Simulation summary

hydroxylated (-111) surface of monoclinic HfO<sub>2</sub> with 2.3 terminal and 2.3 bridging OH groups per nm², surface Hf atom (bonded to 7 O; 2.2 Å below the surface's top heavy atom; one of 3 alike) by HSE06 ΔSCF on r2SCAN+rVV10 geometries (remark: its lab check passed, but had no case like this; less sure for a transition metal in a compound) -> core-level Hf 4f7/2 binding-energy shift (relative to the substrate's own line) 0.28 eV